Calculated properties

rev-vdW-DF2 run on H2O(ads) → OH(ads) + H(ads) on Ru(0001) at a Cl precoverage of 6.9 nm⁻², 1.02 nm² cell (remark: this method missed its lab check on clean surfaces' barriers) finished: activation energy (Ea) relative to the adsorbed reactant state = 1.31 eV, Ea,rev (from separately adsorbed products) = 0.68 eV, TS energy vs. gas-phase reactant = 0.58 eV, transition-state destabilisation relative to the clean surface, both energies referenced to the gas (positive = less stable) = 0.38 eV
r²SCAN+rVV10//rev-vdW-DF2 run on surface reaction Si2H6(ads) → SiH3SiH2(ads) + H(ads) on Ni/Si-terminated NiSi(111) initially covered with 6.9 Cl adatoms per nm², 1.16 nm² cell (remark: the same calculation in rev-vdW-DF2 missed its lab check on clean surfaces' barriers; the surface itself rearranges; the top lies below the separated reactants or products) finished: activation energy (Ea) relative to the adsorbed reactant state = -0.03 eV